(1 1 0)-oriented Ta$_3$MnRu$_2$ surface in P4/mmm, 8.6 Å thick | r2SCAN+rVV10 | surface energy 3.0 J/m²